When a cadmium substitutional on zirconium in baddeleyite (zirconium oxide) (lowest formation energy configuration for each q) is calculated with DFT-r2SCAN (remark: not checked against measurements), the (0/-2) transition level above the valence band is 0.55 eV, the dε(0/-2)/dP, referenced to the VBM is 3 meV/GPa and the ∂(E_CBM − ε(0/-2))/∂P is -3 meV/GPa.

When a C atom (bonded to H, C and S, and to Ru of the surface; one of 2 alike) of intact adsorbed thiophene on uncovered (0001) face of ruthenium (surface concentration Γ = 0.99 nm⁻²) is calculated with r2SCAN+rVV10 (remark: at best metastable, as a reacted form is lower), the bonded C–H distance is 1.08 Å, the carbon–carbon bond length is 1.43 Å, the bonded C–S distance is 1.81 Å, the bond length between adsorbate C and surface Ru is 2.14 Å and the vertical position with respect to the top non-H surface atom prior to adsorption is 2.2 Å.

When the reaction [C11H19O2]* + Mo(CO)6 → [C11H19O2]Mo(CO)5* + CO at a full inhibitor layer of 2,2,6,6-tetramethyl-3,5-heptanedione (enol) (bound by Hthd + OH* → C11H19O2* + H2O; 1.4 per nm²) on a-SiO2 with an OH site density of 4.1 sites/nm² (lateral cell area: 1.45 nm²) is calculated with r2SCAN+rVV10 (remark: an unconfirmed saddle; one patch of a glass that a learned potential made; the reference layer relaxed to a lower form; the slab has a lower form), the Bader charge on the reacting O atom in the transition state is -1.20 e, the Bader charge on the reacting Mo atom in the transition state is 1.47 e and the Bader charge on the reacting C atom in the transition state is 1.15 e.

We ran r2SCAN+rVV10 on the reaction MoCl5 → MoCl4* + Cl* at a full inhibitor layer of trimethoxy(propyl)silane (bound by Si(nPr)(OMe)3 → SiC5H13O2* + CH2O* + ½ H2; 2.0 per nm²), less one molecule per cell, on bare Mo(110) (1.54 nm² cell) (remark: not checked against measurements) and found that its apparent activation energy relative to the separated reactants is -6.91 eV, its activation barrier relative to the adsorbed state is 0.36 eV and its ΔEr for forming the adsorbed products from the non-interacting reactants is -7.22 eV.

When the reaction NH* → H* + N* on Rh(111) is calculated with RPBE//rev-vdW-DF2, the forward activation barrier from the adsorbed reactant is 1.20 eV.

We ran LC-ωPBE-D3(BJ)/SMD//B3LYP-D4 with no outer waters on the aqueous conversion of [Fe(C2H5NO2)(OH)(H2O)4]²⁺ (octahedral, sextet, ligand bound by 1 carboxyl O, protonated at amine N) to [Fe(C2H5NO2)(OH)(H2O)3]²⁺ (octahedral, sextet, ligand bound by 2 carboxyl O, protonated at amine N) (balanced by liquid water; ligand, in any protonation state: glycinate) (remark: not checked against measurements) and found that its ΔG⦵ at 25 °C is 8.8 kJ mol⁻¹.

When a Ga atom (bonded to 4 O; 2.92 Å from the defect) at interstitial H (charge +1; as a hydroxyl; nearest metals Ga at 2.3 Å, Ga at 2.4 Å, Zn at 2.6 Å, Zn at 2.6 Å and Ga at 2.9 Å) in InGaZnO4 in the amorphous state is calculated with LAK on r2SCAN geometries (remark: such values missed their lab check; a learned potential made the glass), the ⁷¹Ga quadrupole coupling C_Q (eQV_zz/h) is 15.1 MHz.

When an O atom (neighbours Ga at 1.88 Å (which has 3 O), Ga at 1.93 Å (5 O), Ga at 1.98 Å (5 O), Ga at 2.27 Å (5 O); 2.89 Å from the defect) at interstitial H (charge -1; as H on metal; nearest metals Ga at 1.5 Å, Ga at 2.9 Å, Ga at 2.9 Å, Ga at 3.0 Å and Ga at 3.0 Å) in Ga2O3 in the amorphous state is calculated with HSE06 ΔSCF on r2SCAN geometries (remark: not checked against measurements; a learned potential made the glass; usually not the lowest form at this charge; includes a lasting rearrangement of the glass; without the cell's charged background, about 0.2 eV higher per unit of positive charge), the oxygen 1s core-level binding energy minus its mean value in the film without defects is 0.60 eV.

When one H2 molecule in Nb2O5 in the amorphous state (in the ring of 6 Nb and 6 O forming one cell's limiting constriction, whose centre lies 2.01 Å from the nearest atom of the undistorted network, shortest contact 2.27 Å for H···O) is calculated with r2SCAN on r2SCAN+rVV10 geometries (remark: not checked against measurements; a learned potential made the glass; bonds of the glass change), the permeation barrier (highest point on the lowest-barrier path through the glass, relative to the free gas) is 0.29 eV and the diffusion barrier (highest point on the lowest-barrier path through the glass, relative to the lowest-energy site) is 0.39 eV.

We ran transition-state theory on RPBE with r2SCAN+rVV10's prefactor on a single W adatom on 1 ML pseudomorphic Zn/Cu(111) (remark: not checked against measurements; the adatom is metastable, as it's lower once it enters or rearranges the surface; functionals disagree on its spin; the added element's arrangement is assumed) and found that its jump rate per path along the easiest diffusion direction at 25 °C is 72 s⁻¹, its jump rate per path along the easiest diffusion direction at 100 °C is 11000 s⁻¹, its jump rate per path along the easiest diffusion direction at 250 °C is 3.4e+06 s⁻¹ and its jump rate per path along the easiest diffusion direction at 400 °C is 8.1e+07 s⁻¹.

When the gas-phase dissociative ionization e⁻ + SnMe3(Me-amd) → SnMe3⁺ + Me-amd + 2 e⁻ (Me-amd: N,N'-dimethylacetamidinato) is calculated with PBE0-D3(BJ)//ωB97X-D3(BJ) (remark: not checked against measurements), the minimum energy thermochemically required for the reaction at 0 K is 9.29 eV.

When the reaction GeH4(g) + Cl* → H* + GeH3Cl(g) (exchange with a surface group; the two bonds swap partners) at a surface Si atom on Cl-terminated Si(001)-(2×1) under −3.0% in-plane strain (2.22 nm² slab cell) is calculated with ωB97M-V//r2SCAN+rVV10 (remark: not checked against measurements), the adsorption energy of the reactant before it reacts (negative values mean binding) is -0.16 eV, the reaction energy with both reactants and products at infinite separation is 0.21 eV and the pre-desorption reaction energy, from separated reactants to adsorbed products is 0.29 eV.

When a Mo atom (bonded to 3 O at 2.21 to 2.30 Å and 7 Mo at 2.60 to 3.25 Å; in the electrode's outer plane) in a stack of a-Al2O3 between two Mo(110) contacts (6.2 extra O/nm²) is calculated with LAK ΔSCF on r2SCAN geometries (remark: atoms' shifts narrowly missed their lab check; one small model of the interface; the stack has a lower, rebuilt form), the Mo 3d5/2 core-electron binding energy (CEBE) from the Fermi level, with one-line calibration to experiment is 228.31 eV and the Mo 3d binding energy shift relative to the average peak position in the electrode interior is 0.19 eV.

When vacancy-compensated Sc-doped Hf0.5Zr0.5O2 (monoclinic, P21/c) with 12.5% Sc on cation sites and 3.12% vacancies on O sites (zero pressure, one Hf14Zr14Sc4O62 SQS) is calculated with r2SCAN+rVV10 (remark: not checked against measurements), the arithmetic mean of the Voigt and Reuss bulk moduli is 187 GPa and the Hill-averaged shear modulus is 91 GPa.

When ruthenium monoaluminide (Pm-3m) (tensile loading in the [211] direction, uniaxial stress state) is calculated with DFT-r2SCAN (remark: run without spin, though a magnetic state lies lower at the highest stress), the transverse strain perpendicular to the loading direction and to [01-1] at 1% tensile strain is -0.2 %, the transverse strain perpendicular to the loading direction and to [01-1] at 2.5% tensile strain is -0.5 %, the transverse strain perpendicular to the loading direction and to [01-1] at 5% tensile strain is -0.9 %, the transverse strain perpendicular to the loading direction and to [01-1] at 7.5% tensile strain is -1.3 %, the transverse strain perpendicular to the loading direction and to [01-1] at 10% tensile strain is -1.7 % and the transverse strain perpendicular to the loading direction and to [01-1] at 12.5% tensile strain is -2.0 %.

We ran RPBE//r2SCAN+rVV10 on the etch step (*Ge)GeH3 + H(g) → *Ge• + GeH4(g) (H• breaking the last Ge-Ge back bond; once the site has reacted with 2 H2) on Ge(111), with one H on each top Ge atom (1.25 nm² cell) (remark: not checked against measurements; may include the relief of strain in an etched pit) and found that its E_rxn (non-interacting products minus non-interacting reactants) is -2.34 eV, its energy change on forming the adsorbed products from the separated reactants is -2.21 eV and its desorption energy of the gas-phase product is -0.13 eV.

When vacancy-compensated Al-doped Pca2₁ ZrO2, Al on 6.25% of cation sites and vacancies on 1.56% of O sites ((111) thin film under +1% epitaxial strain, equal biaxial, one Zr30Al2O63 SQS supercell, single-domain, Cartesian 1 along the longest lattice vector of the polar cell, 3 along +P with fluorite as the zero of polarization) is calculated with r2SCAN+rVV10 (remark: not checked against measurements), the stiffness tensor element c11 is 288 GPa, the stiffness tensor element c22 is 365 GPa, the stiffness tensor element c33 is 383 GPa, the stiffness tensor element c23 is 127 GPa, the stiffness tensor element c13 is 89 GPa and the stiffness tensor element c12 is 109 GPa.

We ran r2SCAN-D4/SMD//B3LYP-D4 on Si–N bond cleavage in the silicon nitride cluster model Si(NH2)2(OH)-NHSiH3 by HF with H3PO4 in aqueous solution (with 3 extra water molecules treated explicitly, 1 mol L⁻¹ preassembled etchant, via an associative pathway) (remark: this method missed its lab check; the change with temperature is unreliable; the vibrations don't confirm a saddle; probably overstates the barrier, as another protonated group would leave first; ωB97M-V's Si-N barriers are far below those from measured etch rates) and found that its log10 of the Eyring rate constant per bond (s⁻¹) at 80 °C and 1 M preassociated etchant is 3.4 and its log10 of the Eyring rate constant per bond (s⁻¹) at 160 °C and 1 M preassociated etchant is 5.2.

We ran ωB97M-V//r2SCAN+rVV10 on the reaction Al(acnac)3* + 3 H* (on O) → Al vacancy holding 3 H + Al(acnac)3(g) (acnac = 4-iminopent-2-en-2-olate) at a top Al atom (originally bonded to 3 O) on Al2O3(0001) (α phase, bare surface) (lateral cell area of 1.37 nm²) (remark: not checked against measurements; a state may be metastable; crowded by its periodic images) and found that its etch product desorption energy is 5.20 eV.

We ran CCSD(T) with measured sublimation enthalpies and rev-vdW-DF2's formation energy of the solid on the reaction Ni(PF3)4(g) + SiCl4(g) + 2 H2(g) → NiSi(s) + 4 PF3(g) + 4 HCl(g) and found that its ΔHr at 298 K is 3.71 eV.

We ran HSE06 on r2SCAN geometries on bulk ZnO (P63mc) in which zirconium occupies 6.25% of the zinc positions (impurity density 2.6×10²¹ cm⁻³) (periodic dopants in the neutral charge state, lattice vectors of the r2SCAN-relaxed undoped host, spin-orbit effects omitted) (remark: not checked against measurements) and found that its change in VBM energy due to doping, with the host atom cores as reference is 0.007 eV, its VBM spectral weight is 68 %, its zirconium character of the valence band edge is 0.1 %, its CBM energy of the doped crystal relative to the pristine CBM, after alignment at the host cores is -0.520 eV, its Bloch spectral weight of the CB edge is 94 % and its percentage contribution of zirconium to the conduction band minimum (CBM) is 2.4 %.

We ran binary-encounter-Bethe (BEB) theory on Hartree-Fock orbitals with an ωB97M-V threshold on gaseous Ni(allyl) (name: (allyl)nickel) (remark: not checked against measurements; its ionization threshold is unsure; Hartree-Fock's electronic state may differ from DFT's) and found that its kiz (Maxwellian, Te = 2 eV) is 1.1e-15 m³/s, its kiz (Maxwellian, Te = 3 eV) is 5.1e-15 m³/s, its kiz (Maxwellian, Te = 5 eV) is 2.2e-14 m³/s and its kiz (Maxwellian, Te = 10 eV) is 8.5e-14 m³/s.

We ran r2SCAN+rVV10 on CF3COOH on amorphous HfO2 with 6.7 OH/nm² (coverage 0.84 per nm², reacted: split into C2O2F3 (on Hf) and H (on O), 1 O-H bond opened) (remark: not checked against measurements; one small patch, and a learned potential made the glass; other products may be lower) and found that its adsorption energy with surface reaction, referenced to the gas-phase molecule (exothermic negative) is -1.82 eV.

We ran HSE06 on r2SCAN geometries on Tl interstitial in a-SiO2 (energetically preferred site of each cell, arithmetic mean over cells) (remark: not checked against measurements; a learned potential made the glass) and found that its (+1/0) donor level above the valence band is 5.98 eV.

When a single Pd adatom at a close-packed step of W(110) is calculated with DFT-PBEsol (remark: the same calculation in r2SCAN+rVV10 missed its lab check on metal adatoms), the adsorption energy of the adatom attached to the step from the lower terrace, free-atom reference (negative = bound) is -5.357 eV.

When hexagonal wurtzite GaN ((0001) thin film, in-plane biaxial strain -1%, homogeneous ferroelectric switching along the path through the planar h-BN-like configuration) is calculated with HSE06 on r2SCAN+rVV10 geometries, the computed band-gap energy (at the transition state) is 3.55 eV.

When RhCl(CO)2 + SiF2 → Rh(SiClF2)(CO)2 (insertion, gas phase) is calculated with PBE0-D3(BJ)//ωB97X-D3(BJ) (remark: the same calculation in ωB97M-V missed its lab check on activation energies), the ΔHTS (298 K, singlet, step 2 of 2, vs. separated reactants) is -189.2 kJ mol⁻¹.

When the step SiI3N(C(CH3)(NCH(CH3)2))(CH(CH3)2)(ad) → MeC(NiPr)2(ad) + SiI3(ad) at the Ni-terminated (100) face of δ-phase Ni2Si (axis convention b < a < c) (iPr-amd: N,N'-diisopropylacetamidinate) is calculated with harmonic transition-state theory on rev-vdW-DF2 (remark: this method missed its lab check on barriers; a lower, chelated state may have been missed; the path may rise further; only an estimate, as no saddle converged; further bonds break past the saddle), the log10(k1/s⁻¹), forward step, T = 200 °C is 11.7, the log10(k1/s⁻¹), forward step, T = 300 °C is 11.8 and the log10(k1/s⁻¹), forward step, T = 400 °C is 11.8.

We ran DFT-HSE06 on an arsenic substitutional on silicon in β-trisilicon tetranitride (spin magnetic moments of 1 and 0 μB in charge states -2 and -3, respectively) (remark: it has rearranged away from the named sites; one charge is never the lowest (negative U); such energies were too low in their lab check) and found that its vertical optical transition energy for electron ionization at q = -3 is 2.16 eV and its vertical emission energy for radiative capture of a hole by the defect in charge state -3 is 3.60 eV.

We ran r2SCAN on r2SCAN+rVV10 geometries on a C atom (in C4F5; bonded to 2 F and C, and to Si of the surface; one of 2 alike) of reacted hexafluorobutadiene (split into C4F5 (on Co and Si) and F (on Si)) on bare CoSi2(111), ending in a Si-Co-Si trilayer (coverage 0.91 per nm²) (remark: other products may be lower) and found that its ground-state QTAIM charge of C is 0.63 e, its net Bader charge of the core-ionized carbon atom, core-hole charge included is -0.04 e, its number of electrons gained by the adsorbate on core-hole formation from Bader analysis, which overestimates the charge transfer is 0.64 and its CLS_max − CLS_min for C 1s over like atoms (initial state) is 0.09 eV.

When the vapor-phase oxidative addition (OA) step RhCl(CO)2 + SiH4 → RhH(SiH3)Cl(CO)2 is calculated with r2SCAN-D4//ωB97X-D3(BJ) (remark: the same calculation in ωB97M-V missed its lab check on transition metals' reaction enthalpies), the reaction enthalpy ΔHr (298 K) is -78.8 kJ mol⁻¹.

We ran ωB97X-D3(BJ) on gaseous Ag(NH3)⁺ (singlet, cation of: amminesilver) and found that its Ag partial atomic charge (Hirshfeld) is 0.69 e and its Hirshfeld charge on the NH3 ligand is 0.31 e.